Computed values

[transition-state theory with Eckart tunneling on ωB97M-V//ωB97X-D3(BJ)] homogeneous gas-phase protolytic reaction between TiFI3 and HI producing TiI4 and HF (remark: this method missed its lab check on rates): base-10 logarithm of the high-pressure-limit probability of reaction per collision at 100 °C = -15.0, base-10 logarithm of the high-pressure-limit probability of reaction per collision at 200 °C = -12.8, base-10 logarithm of the high-pressure-limit probability of reaction per collision at 300 °C = -11.3, base-10 logarithm of the high-pressure-limit probability of reaction per collision at 400 °C = -10.2
[hybrid DFT (HSE06)] wurtzite OZn (space group P63mc), Ag substitutional on Zn complexed with a S substitutional on O, charge 0, spin 1/2, about C3v symmetry, nucleus: Zn with 4 O at 1.97 to 2.02 Å, 4.69 Å from the atom with the most spin (remark: the isotropic part lacks core polarization): smallest-magnitude principal value of the ⁶⁷Zn hyperfine tensor = 2.16 MHz, principal component of A(⁶⁷Zn) with the second-largest absolute value = 2.16 MHz, largest-magnitude principal value of the ⁶⁷Zn hyperfine tensor = 3.62 MHz
[r2SCAN-D4//rev-vdW-DF2] solid Ru(C11H17)(C7H5F6) (C11H17 has SMILES CCc1c(C)c(C)[c-](C)c1C, C7H5F6 has SMILES C=C(C=C([CH2-])C(F)(F)F)C(F)(F)F), molecular crystal structure, sp. gr. P21, primitive cell containing 2 f.u. (remark: the same calculation in rev-vdW-DF2 missed its lab check on differences between like compounds; melting and decomposition are ignored; this method overstates metal-organics' vapor pressures, on average over tenfold): log10 of the vapor pressure in Pa at 25 °C = -0.8, log10 of the vapor pressure in Pa at 75 °C = 1.6, log10 of the vapor pressure in Pa at 125 °C = 3.4, log10 of the vapor pressure in Pa at 175 °C = 4.7, solid–vapour equilibrium temperature at 1 Torr = 362 K
[r2SCAN ΔSCF on r2SCAN+rVV10 geometries] p(2×2) asymmetric-dimer phase of clean Si0.5Ge0.5(100), Cl atom (bonded to Ge of the surface) of reacted ClF3 (split into Cl (on Ge) and 3 × F (on Si)), adsorption density 0.82 nm⁻² (remark: one random arrangement of the alloy; other products may be lower): binding energy E_b of the chlorine 2p3/2 level with respect to the vacuum level of the surface without adsorbates (calibrated to one measured line) = 203.24 eV